DFT results

- InGaZnO4 in a low-density amorphous state at 4.75 g/cm³, Zn atom (neighbours O at 1.96, 1.97, 1.98 and 2.01 Å; nearest metal Zn at 2.89 Å; 5.02 Å from the defect) at an O vacancy (charge +1; the missing O was bonded to 2 In and 1 Ga; nearest metals Ga at 1.9 Å, In at 2.0 Å, In at 2.5 Å, Ga at 3.3 Å and In at 3.7 Å): r²SCAN (remark: not checked against measurements; a learned potential made the glass; the isotropic part lacks core polarization; this form is never the stable one in HSE06) ⁶⁷Zn Fermi contact coupling constant 11.5 MHz, smallest-magnitude principal value of the ⁶⁷Zn hyperfine tensor 10.7 MHz, principal ⁶⁷Zn HFCC (middle in magnitude) 10.8 MHz, ⁶⁷Zn HFC tensor principal value of greatest magnitude 13.0 MHz
- α-quartz SiO2(10-10) with 7.6 vicinal silanols per nm², etch step (*O)3Si(OH) + HCl(g) → (*O)3SiCl + H2O(g) (HCl replacing OH), 1.31 nm² cell: r2SCAN+rVV10 (remark: not checked against measurements) energy change on adsorption of the intact reactant (negative if bound) -0.41 eV, reaction energy from separated reactants to separated products 0.63 eV, reaction energy from separated reactants to adsorbed products -0.08 eV, desorption energy of the gas-phase product 0.71 eV
- pristine ruthenium (0001) substrate, O atom (in C9H9O3Ru; bonded to C; one of 3 alike) of the adsorbed product of the step Ru(dmbd)(CO)3 → C9H9O3Ru* + H* (Ru(dmbd)(CO)3 dissociates at a C-H bond of one of the diene's methyls; dmbd = 2,3-dimethylbutadiene), areal coverage of 0.99 per square nanometer: r2SCAN ΔSCF on r2SCAN+rVV10 geometries (remark: not checked against measurements; the product may have lower forms; a charge-transfer final state, so the main line may lie higher) O 1s core-electron binding energy shift (ΔCEBE) relative to O attached to C in an isolated Ru(dmbd)(CO)3 molecule, after adding the adsorbate-free slab's work function -0.73 eV, final-state (screening) part of the O 1s shift (relative to O bonded to C in gaseous Ru(dmbd)(CO)3, after adding the adsorbate-free surface's work function) -1.93 eV